Computed values

clean Si(111)-2×2 with adatoms, band of the bend of SiH bonded to four Si (2 modes per cell) at the reacting site after the step PH3(g) → PH2* + H* (at an adatom and the nearest rest atom (bare Si and bare Si)), cell covering 1.5 square nanometres by r2SCAN+rVV10 (remark: not checked against measurements; this method's intensities are noisy on Si and Ge, and weak ones by twofold or more; the product may have lower forms) -> infrared intensity (per cell, field normal to the surface) 0.2 km/mol
hexagonal PbGa₅Ba₅ [P-6m2], after r2SCAN structural relaxation by r²SCAN -> product ρλ of resistivity and mean free path (constant mean free path, along a) 34.9 ×10⁻¹⁶ Ω m², product ρλ of resistivity and mean free path (constant mean free path, along c) 43.6 ×10⁻¹⁶ Ω m², product ρλ of resistivity and mean free path (constant mean free path, from the conductivity's mean over directions) 37.4 ×10⁻¹⁶ Ω m²
gas-phase ion-pair formation e⁻ + Ta(NEt2)3 → Ta(NEt2)2⁺ (rearranged) + NEt2⁻ + e⁻ by PBE0-D3(BJ)//ωB97X-D3(BJ) (remark: not checked against measurements; a ground state's spin is unsure) -> thermochemical threshold energy at 0 K 8.32 eV
isolated neutral Te–Xe diatomic system, lowest-energy spin-unrestricted solution found by scalar-relativistic r2SCAN -> net number of unpaired spins (1.8 Å apart) 0.00, net number of unpaired spins (2 Å apart) 0.00, net number of unpaired spins (2.2 Å apart) 0.00, net number of unpaired spins (2.4 Å apart) 0.00, net number of unpaired spins (2.6 Å apart) 0.00, net number of unpaired spins (2.8 Å apart) 0.00
Ru substituting for W in free-standing monolayer 2H-WS₂ by rev-vdW-DF2 -> most stable charge with Fermi level in mid gap 0.00 e
Mo(110) with adsorbed MoCl₄ by detailed balance with unit sticking on r2SCAN+rVV10//rev-vdW-DF2 (remark: the same calculation in rev-vdW-DF2 missed its lab check on binding energies; some starts fell apart, so it may be short-lived) -> log10 of the desorption rate constant in s⁻¹ (200 °C) -43.9, log10 of the desorption rate constant in s⁻¹ (300 °C) -33.1, log10 of the desorption rate constant in s⁻¹ (400 °C) -25.5
isolated neutral Mg–K diatomic system, classical trajectories on the repulsive branch of the lowest potential curve found, at the stated c.m. energy by scalar-relativistic CCSD(T) (remark: not checked against measurements) -> momentum-transfer cross section (at 100 eV) 3.23 Å², momentum-transfer cross section (at 300 eV) 1.61 Å², momentum-transfer cross section (at 1000 eV) 0.717 Å², momentum-transfer cross section (at 3000 eV) 0.297 Å²
Cl⁻ production from gas-phase HCl by electron attachment with H atom loss by r2SCAN-D4//ωB97X-D3(BJ) (remark: not checked against measurements) -> thermochemical threshold energy at 0 K 0.78 eV
a-InGaZnO₄ cooled at a rate of 270 × 10¹² K/s, Zn atom (bonded to 4 O; 2.86 Å from the defect) at interstitial H (charge -1; as a hydroxyl; nearest metals Zn at 2.4 Å, Zn at 2.5 Å, Ga at 2.5 Å, Zn at 2.9 Å and Zn at 3.1 Å) by r²SCAN (remark: such values missed their lab check; a learned potential made the glass; metals trap two of the electrons, and in HSE06 such forms are almost never as stable as charge +1) -> quadrupole coupling C_Q of ⁶⁷Zn -23.6 MHz, field-gradient asymmetry η 0.20
TiAl [P4/mmm], antisite disorder, long-range order parameter 0.75, where 1 is ordered and 0 random by GGA-PBEsol -> typical distance from Al to the nearest Al 2.79 Å, typical distance from Al to the nearest Ti 2.78 Å, typical distance from Ti to the nearest Ti 2.78 Å
Sr (single atom) / free-standing 1L h-BN with one V_N by RPBE on r2SCAN+rVV10 geometries (remark: the same calculation in r2SCAN+rVV10 missed its lab check) -> binding energy (at its deepest site, against the free atom, positive if bound) 0.90 eV, energy relative to the free atom (at the transition state for passing through) 5.01 eV, energy relative to an adatom on the pristine sheet (at its deepest site) -1.04 eV, energy relative to an adatom on the pristine sheet (at the transition state for passing through) 4.88 eV
cubic Cu [Fm-3m], (111) cleavage through a layer of substitutional Ru on Cu sites, 4.52 Ru atoms/nm² (1 per 4 primitive surface cells), charge-neutral supercell, cleaved between atomic layers 2.06 Å apart by PBEsol on rescaled r2SCAN geometries (remark: not checked against measurements; may be of another magnetic state) -> change in the rigid work of separation per Ru atom (from the pure crystal's) 0.39 eV, peak traction (in rigid separation, estimated at r2SCAN's peak opening) 26.4 GPa, relative change in the peak traction (from the pure crystal's, estimated at r2SCAN's peak opening) 11.5 %
AlN(10-10), with one NH2 on each top Al and one H on each top N, band of the scissor of NH2 bonded to Al and Hf (one mode per cell) at the reacting site after the step N-H* + Hf(NMe2)4 → N-Hf(NMe2)3* + HNMe2, 0.9 nm² cell by rev-vdW-DF2 (remark: the product may have lower forms) -> harmonic wavenumber 1540 cm-1
BuSH adsorbed on bare NiAl(110), adsorbed as the whole molecule, 1.08 per square nanometre by r2SCAN+rVV10 (remark: this method missed its lab check) -> adsorption energy (negative if bound) -0.97 eV
gas-phase dissociation CuCp(C2Me2)⁺ → CuCp⁺ + MeC≡CMe, C2Me2: 2-butyne by ωB97M-V//ωB97X-D3(BJ) (remark: not checked against measurements) -> dissociation energy at 0 K 2.19 eV
SiMe3(NHSiMe3) adsorbed on amorphous HfO2 with 6.7 OH per nm², coverage 0.84 per nm², intact by rev-vdW-DF2//r2SCAN+rVV10 (remark: not checked against measurements; one small patch, and a learned potential made the glass) -> adsorption energy (negative if bound) -0.93 eV